DFT results

When TaTiSi2 (space group Cmmm) is calculated with MACE-MPA-0 (machine-learned potential), the polycrystalline shear modulus in the Voigt-Reuss-Hill approximation is 64.44 GPa and the modulus of elasticity (Hill average) is 171.1 GPa. We ran DFT (PBEsol) on Rb2TaNbO6 (space group Fm-3m) and found that its polycrystalline shear modulus in the Voigt-Reuss-Hill approximation is 127.6 GPa, its modulus of elasticity (Hill average) is 313.9 GPa, its C11 is 412.0 GPa, its C12 is 84.85 GPa and its C44 is 108.0 GPa. When Sn2ZrTiO6 (space group P4/mmm) is calculated with SevenNet-l3i5 (machine-learned potential), the polycrystalline shear modulus in the Voigt-Reuss-Hill approximation is 72.44 GPa, the modulus of elasticity (Hill average) is 189.2 GPa, the C11 is 260.3 GPa, the C12 is 137.6 GPa, the C13 is 95.73 GPa and the C33 is 282.3 GPa. We ran PET-OMat-S (machine-learned potential) on HgCdSeTe (space group Amm2) and found that its polycrystalline shear modulus in the Voigt-Reuss-Hill approximation is 14.54 GPa, its modulus of elasticity (Hill average) is 38.93 GPa, its Hill-averaged Poisson ratio is 0.339, its v_L (polycrystal) is 2.828 km s⁻¹, its polycrystalline shear wave velocity is 1.396 km s⁻¹ and its Debye temperature from elastic constants is 152.0 K.